Computed values

formula  symmetry  system  method  remark  result
AlSb  F4̄3m  Al recoil, bonded to 4 Sb, 144-atom cell at 0 K, kicked about 3° off [100], 53° from pointing at a bonded neighbour, on a line that passes 2.0 Å from the Sb atom 4.7 Å ahead, one trajectory after a recoil of 14.3 eV  r2SCAN molecular dynamics  -  PKA kinetic energy at t = 36.54 fs 8.65 eV; PKA kinetic energy at t = 53.52 fs 2.96 eV; PKA kinetic energy at t = 83.16 fs 0.61 eV; PKA kinetic energy at t = 119.83 fs 0.20 eV; PKA kinetic energy at t = 183.13 fs 0.11 eV; PKA kinetic energy at t = 270.79 fs 0.62 eV
InGaZnO₄  -  O recoil, layered, Ga/Zn-ordered structure, axes b < a < c, bonded to 2 Ga and 2 Zn, 182-atom cell at 0 K, kicked about 3° off the line of one of its bonds, towards that neighbour, 3° from pointing at a bonded neighbour, 82° from the c axis, on a line that passes 0.1 Å from the Ga atom 1.9 Å ahead, one trajectory after a recoil of 35.7 eV  r2SCAN molecular dynamics  may be off, as a trajectory didn't conserve energy well  PKA kinetic energy at t = 27.52 fs 11.23 eV; PKA kinetic energy at t = 41.48 fs 2.84 eV; PKA kinetic energy at t = 63.49 fs 1.40 eV; PKA kinetic energy at t = 95.24 fs 0.51 eV; PKA kinetic energy at t = 140.24 fs 0.11 eV; PKA kinetic energy at t = 207.74 fs 0.14 eV
AlN  P6₃mc  Al recoil, wurtzite structure, bonded to 4 N, 192-atom cell at 0 K, kicked about 3° off [10-10], 59° from pointing at a bonded neighbour, on a line that passes 0.5 Å from the N atom 3.6 Å ahead, one trajectory after a recoil of 97.2 eV  r2SCAN molecular dynamics  -  PKA kinetic energy at t = 35.63 fs 0.14 eV; PKA kinetic energy at t = 54.58 fs 0.27 eV; PKA kinetic energy at t = 82.19 fs 0.34 eV; PKA kinetic energy at t = 122.27 fs 1.00 eV; PKA kinetic energy at t = 179.98 fs 0.97 eV; PKA kinetic energy at t = 270.8 fs 0.14 eV
SiO₂  -  Si recoil, α-quartz structure, bonded to 4 O, 180-atom cell at 0 K, kicked about 3° off [11-20], 56° from pointing at a bonded neighbour, on a line that passes 0.3 Å from the Si atom 4.9 Å ahead, one trajectory after a recoil of 35.7 eV  r2SCAN molecular dynamics  -  PKA kinetic energy at t = 415.09 fs 0.14 eV
AlF3  -  recoiling F atom, α-AlF3 structure, bonded to 2 Al, 176-atom cell at 0 K, kicked along [0.86 0.14 -1 0.32], 29° from pointing at a bonded neighbour, on a line that passes 0.9 Å from the Al atom 1.6 Å ahead, one trajectory after a recoil of 29.7 eV  r2SCAN molecular dynamics  -  PKA kinetic energy at t = 29.95 fs 5.60 eV; PKA kinetic energy at t = 46.52 fs 0.87 eV; PKA kinetic energy at t = 69.41 fs 0.07 eV; PKA kinetic energy at t = 101.11 fs 0.37 eV; PKA kinetic energy at t = 151.93 fs 0.06 eV; PKA kinetic energy at t = 226.25 fs 0.06 eV
AlAs  F-43m  recoiling As atom, bonded to 4 Al, 144-atom cell at 0 K, kicked along [0.17 -1 0.01], 48° from pointing at a bonded neighbour, on a line that passes 1.6 Å from the Al atom 4.4 Å ahead, one trajectory after a recoil of 17.2 eV  r2SCAN molecular dynamics  -  PKA kinetic energy at t = 61.28 fs 4.69 eV; PKA kinetic energy at t = 93.47 fs 1.32 eV; PKA kinetic energy at t = 137.3 fs 0.71 eV; PKA kinetic energy at t = 200.6 fs 1.11 eV; PKA kinetic energy at t = 302.87 fs 0.29 eV; PKA kinetic energy at t = 453.83 fs 0.13 eV